First-principles data

Q: What does PBEsol give for Pt$_2$Hf$_2$Ca (I4/mmm, no. 139)?
A: The single-crystal elastic constant C33 is 160.9 GPa, the single-crystal elastic constant C44 is 33.34 GPa, the ν$_{VRH}$ is 0.349, the longitudinal acoustic velocity (polycrystalline average) is 3.855 km s⁻¹, the S-wave velocity of the polycrystalline material is 1.858 km s⁻¹ and the elastic Debye temperature θ$_D$ is 221.3 K.

Q: What does PBEsol give for NbAg3 (P4/nmm)?
A: The single-crystal elastic constant C33 is 183.5 GPa, the single-crystal elastic constant C44 is 58.12 GPa and the ν$_{VRH}$ is 0.387.